First-principles data

formula; space group; functional; result
Cs2Cm2O5; Imma; DFT-r2SCAN; V/N 19.8 Å³/atom
ThHf2Fe9; P63/mmc; r2SCAN with spin-orbit coupling in second variation; orbital magnetic moment of the most magnetic atom (r2SCAN) -0.045 Bohr magnetons